Simulation summary

| Formula | System | Functional | Remark | Zn 2p3/2 binding energy (referenced to the vacuum level of the adsorbate-free surface, calibrated to one measured line) [eV] |
|---|---|---|---|---|
| bare wurtzite ZnO(10-10) | surface Zn atom (bonded to 3 O, and to F of the adsorbate; level with the adsorbate-free surface's top heavy atom) beside the adsorbed product of the step WF6 → WF5* + F*, coverage 0.75 per nm² | HSE06 ΔSCF on r²SCAN+rVV10 geometries | its lab check passed, but had no case like this; its calibration, in a metal, may not carry over; the product may have lower forms | 1026.46 |